Simulation summary

Q: What does DFT-HSE06 give for Fe at a substitutional site (FeGe) in hexagonal-diamond germanium in #194 (1 out of 48)?
A: The substitution energy is 3.18 eV.

Q: What does DFT-r2SCAN give for triclinic Ca3PtZn3 in #2?
A: The lattice constant a is 4.234 Å, the lattice constant b is 5.776 Å and the lattice constant c is 14.64 Å.

Q: What does DFT-HSE06 give for Si substituting for Ga (site 4 of 4) in Ga4AlP4Sb in Cm (1 in 12)?
A: The calculated widest gap near the Fermi level is 1.212 eV and the calculated gap between filled and empty levels is 0.000 eV.

Task: estimate the vdW-DF-cx result for a two-dimensional crystal of rhombohedral cadmium(II) chloride (CdCl2) in #166 (thickness of 5 layers).
Answer: ionization energy 7.98 eV

Q: What does DFT-HSE06 give for a neutral As vacancy defect (VAs) (site 3 of 3) in orthorhombic InGa5As3Sb3 in #25 (pure-element reservoirs, 24-atom supercell) (remark: doubtful: it includes the strain energy of another functional's geometry)?
A: The defect formation energy is 3.34 eV.

Q: What does DFT-HSE06 give for a monoclinic Ga2AlP3(0 1 0) slab in #9 (17.3 Å thick film)?
A: The mean distance to the nearest neighbour is 2.352 Å, the distance between the film's outermost nuclei is 15.86 Å and the shortest distance between two atoms is 2.319 Å.

Task: estimate the DFT-r2SCAN result for a neutral P vacancy defect (VP) (site 5 of 5) in rhombohedral In6AlP5Sb2 in #160 (42-atom simulation cell).
Answer: mean outward shift of the defect site's first shell of neighbours -0.345 Å and largest shift of a host atom 0.480 Å

Task: estimate the DFT-PBEsol result for a hexagonal Sr2Mg6Sn3(10-10) slab in #189 (22.4 Å thick film).
Answer: surface energy 0.62 J/m2

Task: estimate the DFT (LDA) result for tetragonal ordered Hg0.5Zn0.5Te in #122.
Answer: energy of formation -0.28 eV/atom

Q: What does DFT (LDA) give for the (1 0 0) face of tetragonal dizirconium silicide (Zr2Si) in #139 (3.9 Å thick film) (remark: doubtful: it includes the strain energy of another functional's geometry)?
A: The surface energy is 2.10 J/m2.

Task: estimate the DFT-r2SCAN result for a neutral K vacancy defect (VK) in monoclinic K2Na3AuO4 in #12 (pure-element reservoirs, 30-atom supercell).
Answer: defect formation energy 2.45 eV

Task: estimate the r²SCAN+rVV10 result for a rhombohedral Co3Ga4(0001) slab in #166 (12.8 Å thick film).
Answer: work function 4.85 eV

Task: estimate the DFT-HSE06 result for tetragonal BaMg2AgGa in #107.
Answer: density of states within about 0.4 eV of the Fermi level 0.505 states/eV per atom

Task: estimate the DFT-HSE06 result for W3Se2Te4 in P3m1.
Answer: calculated widest gap near the Fermi level 0.602 eV and calculated gap between filled and empty levels 0.602 eV

Task: estimate the vdW-DF3-opt1 result for a neutral Te vacancy in La5InTe4 in I4/m (30-atom cell, from the pure elements) (remark: doubtful: it includes the strain energy of another functional's geometry).
Answer: defect formation energy 4.40 eV

Task: estimate the DFT-HSE06 result for triclinic ordered In0.25Al0.75Sb in #1.
Answer: calculated band gap 1.54 eV

Q: What does DFT-HSE06 give for tetragonal Y2Ir4CuP3 in #115?
A: The density of states within about 0.4 eV of the Fermi level is 0.222 states/eV per atom.

Task: estimate the RS-DDH result for a Mn substitutional on Ti (MnTi) in LiNbO3-type zinc metatitanate in #161 (1 out of 8).
Answer: calculated widest gap near the Fermi level 3.664 eV, calculated gap between filled and empty levels 3.664 eV, net spin moment of the cell 3 μB and largest spin moment on one atom 2.702 μB
Experimentally, undoped ZnTiO3 (R-3) has a band gap of 3.1 eV.

Task: estimate the PET-MAD-S 1.6 (machine-learned potential) result for a Pt substitutional on Au (PtAu) in tetragonal Au2ZnAt4 in #111 (1 out of 8).
Answer: substitution energy 0.82 eV

Task: estimate the HISS result for monoclinic Cr4AgZnTe5Se3 in #8.
Answer: calculated band gap 0.00 eV

Q: What does DFT-HSE06 give for an orthorhombic Cu5In(1 0 0) slab in #65 (3.8 Å thick film)?
A: The calculated band gap is 0.00 eV.

Q: What does mBEEF give for monoclinic Al6AsSb5 in #5?
A: The hole mass (harmonic mean over directions) is 0.221 m_e.

Task: estimate the DFT-PBEsol result for hexagonal Hf2MnO3 in #190.
Answer: net moment 0.54 μB/atom

Task: estimate the DFT-HSE06 result for Zn substituting for Ga in LaPt4CuGa2 in R-3m (12.5% Zn).
Answer: density of states within about 0.4 eV of the Fermi level 0.340 states/eV per atom